Simulation summary

Pt5TlAs (P4/mmm, #123) was studied in mTASK, where its density of states within about 0.4 eV of the Fermi level equals 0.205 states/eV per atom. Substitutional lanthanum on the scandium site (La_Sc) in KNa2ScBr6 (R3, #146) (1/4 substitution) was studied in HSE06, where its lattice constant a equals 7.495 Å, its lattice constant c equals 20.50 Å, its mean distance from the doped site to its 6 nearest neighbours equals 2.945 Å and its change in volume per atom equals 2.388 %. Within HSE06, a (100) slab of YMoO3 (Pnma, #62) (t_film = 11.8 Å) (remark: not the ground state) is found to have a surface energy of 1.45 J/m2. Within HISS, Ba2Mg6In (C2/m, #12) is found to have a density of states within about 0.4 eV of the Fermi level of 0.491 states/eV per atom.